First-principles data

PBEsol run on Sc₄FeIr (P4/mmm) finished: crystallographic density D_x = 6.252 g cm⁻³, average nearest-neighbor distance = 2.687 Å, lattice parameter a = 3.083 Å, c-axis lattice parameter = 11.95 Å, average nearest-neighbor distance at the 8-coordinate Ir site = 2.741 Å
r2SCAN run on Ti₈NiHg₃ (P4/mmm) finished: crystallographic density D_x = 8.396 g cm⁻³, average nearest-neighbor distance = 2.798 Å, lattice parameter a = 2.934 Å, c-axis lattice parameter = 23.98 Å, average nearest-neighbor distance at the 12-coordinate Hg site = 2.991 Å
r2SCAN run on CoPt3Ni2Ta3 (Imm2) finished: crystallographic density D_x = 15.73 g cm⁻³, average nearest-neighbor distance = 2.623 Å, lattice parameter a = 2.758 Å, lattice constant b = 4.526 Å, c-axis lattice parameter = 22.07 Å, average nearest-neighbor distance at the 11-coordinate Ta site = 2.764 Å
r2SCAN run on Mg₄HfGeO₈ (C2/m) finished: crystallographic density D_x = 5.149 g cm⁻³, average nearest-neighbor distance = 1.953 Å, lattice parameter a = 10.42 Å, lattice constant b = 5.971 Å, c-axis lattice parameter = 6.056 Å, lattice parameter β (conventional cell) = 125.3 deg
PBEsol run on AgCu₄ (P4₂/m) finished: crystallographic density D_x = 9.642 g cm⁻³, average nearest-neighbor distance = 2.528 Å, lattice parameter a = 5.794 Å, c-axis lattice parameter = 7.430 Å, average nearest-neighbor distance at the 12-coordinate Ag site = 2.626 Å
r2SCAN run on PdRh₃Ni₄As₂P₂ (Amm2) finished: crystallographic density D_x = 9.401 g cm⁻³, average nearest-neighbor distance = 2.286 Å
r2SCAN run on V3Pd (Pm-3m) finished: crystallographic density D_x = 7.795 g cm⁻³, average nearest-neighbor distance = 2.693 Å, lattice parameter a = 3.808 Å, average nearest-neighbor distance at the 12-coordinate Pd site = 2.693 Å
r2SCAN run on ZrSi (Cmmm) finished: crystallographic density D_x = 5.418 g cm⁻³, average nearest-neighbor distance = 2.729 Å, lattice parameter a = 3.920 Å, lattice constant b = 4.913 Å, c-axis lattice parameter = 3.798 Å, average nearest-neighbor distance at the 12-coordinate Zr site = 2.992 Å [experimental value: ZrSi (B27 orthorhombic, Pnma): density = 5.56 g/cm³]
PBEsol run on NpMn₂Si₂ (P4/mmm) finished: crystallographic density D_x = 9.030 g cm⁻³, average nearest-neighbor distance = 2.453 Å, lattice parameter a = 3.822 Å, c-axis lattice parameter = 10.15 Å, average nearest-neighbor distance at the 4-coordinate Mn site = 2.336 Å
r2SCAN run on CuGeO3 (R3c) finished: crystallographic density D_x = 6.421 g cm⁻³, average nearest-neighbor distance = 1.898 Å, lattice parameter a = 5.000 Å, c-axis lattice parameter = 13.20 Å [experimental value: CuGeO3 (Pmma): density = 5.11 g/cm³]
r2SCAN run on Sc₃BiO (Pm3̄m) finished: crystallographic density D_x = 6.587 g cm⁻³, average nearest-neighbor distance = 2.433 Å, lattice parameter a = 4.493 Å, average nearest-neighbor distance at the 12-coordinate Bi site = 3.177 Å
r2SCAN+D3(BJ) run on TiVNb2S8 (P-3m1) finished: crystallographic density D_x = 3.991 g cm⁻³, average nearest-neighbor distance = 2.430 Å, lattice parameter a = 3.355 Å, c-axis lattice parameter = 23.09 Å, average nearest-neighbor distance at the 6-coordinate Nb site = 2.469 Å
r2SCAN+D3(BJ) run on TaNb₅C₃S₆ (Cm) finished: crystallographic density D_x = 6.113 g cm⁻³, average nearest-neighbor distance = 2.326 Å, lattice parameter a = 5.677 Å, lattice constant b = 9.832 Å, c-axis lattice parameter = 8.717 Å, lattice parameter β (conventional cell) = 102.6 deg
PBEsol run on Li₂NiBr₅ (Cm) finished: crystallographic density D_x = 4.007 g cm⁻³, average nearest-neighbor distance = 2.444 Å, lattice parameter a = 9.992 Å, lattice constant b = 8.755 Å, c-axis lattice parameter = 5.258 Å, lattice parameter β (conventional cell) = 121.7 deg
PBEsol run on Sr₂NiI (P2₁/m) finished: crystallographic density D_x = 4.739 g cm⁻³, average nearest-neighbor distance = 2.952 Å, lattice parameter a = 6.545 Å, lattice constant b = 4.219 Å, c-axis lattice parameter = 9.304 Å, lattice parameter β (conventional cell) = 100.2 deg
PBEsol run on AgAuO₂ (Cmcm) finished: crystallographic density D_x = 9.558 g cm⁻³, average nearest-neighbor distance = 2.127 Å, lattice parameter a = 3.464 Å, lattice constant b = 11.24 Å, c-axis lattice parameter = 6.013 Å, average nearest-neighbor distance at the 6-coordinate Ag site = 2.450 Å
r2SCAN+D3(BJ) run on GaSeF (C2/m) finished: crystallographic density D_x = 4.867 g cm⁻³, average nearest-neighbor distance = 2.039 Å, lattice constant b = 3.747 Å, c-axis lattice parameter = 5.354 Å, lattice parameter β (conventional cell) = 113.5 deg, average distance from the Ga site to its first coordination shell = 1.834 Å
r2SCAN run on CsVF6 (F-43m) (remark: doubtful) finished: crystallographic density D_x = 2.774 g cm⁻³, lattice parameter a = 8.934 Å
r2SCAN run on NaZr₃O₆ (Cm) finished: crystallographic density D_x = 5.055 g cm⁻³, average nearest-neighbor distance = 2.101 Å, lattice parameter a = 14.41 Å, lattice constant b = 3.207 Å, c-axis lattice parameter = 5.587 Å, lattice parameter β (conventional cell) = 92.30 deg
rVV10 run on LaGdH2I4 (C2/m) finished: crystallographic density D_x = 5.810 g cm⁻³, average nearest-neighbor distance = 2.768 Å, lattice parameter a = 31.71 Å, lattice constant b = 4.148 Å, c-axis lattice parameter = 7.191 Å, lattice parameter β (conventional cell) = 103.1 deg
r2SCAN run on antiperovskite Sc₃InN (Pm3̄m), +0.5% uniaxial strain parallel to [001] finished: crystallographic density D_x = 4.910 g cm⁻³, average nearest-neighbor distance = 2.417 Å, shortest center-to-vertex distance in the Sc coordination polyhedron = 2.230 Å, longest center-to-vertex distance in the Sc coordination polyhedron = 2.243 Å, strain averaged over the two transverse directions = -0.096 %
r2SCAN run on Pb4Zr3O10 (I4/mmm) finished: crystallographic density D_x = 8.251 g cm⁻³, average nearest-neighbor distance = 2.214 Å, lattice parameter a = 4.159 Å, c-axis lattice parameter = 29.38 Å, average distance from the Pb site to its first coordination shell = 2.886 Å
r2SCAN+D3(BJ) run on SnW₂Se₈ (P3̄m1) finished: crystallographic density D_x = 5.751 g cm⁻³, average nearest-neighbor distance = 2.362 Å, lattice parameter a = 7.922 Å, c-axis lattice parameter = 5.940 Å, average distance from the Se site to its first coordination shell = 2.576 Å
r2SCAN run on CdIn₂SnAs₃P (Cc) finished: crystallographic density D_x = 5.360 g cm⁻³, average nearest-neighbor distance = 2.587 Å, lattice parameter a = 12.14 Å, lattice constant b = 8.567 Å, c-axis lattice parameter = 8.539 Å, lattice parameter β (conventional cell) = 90.09 deg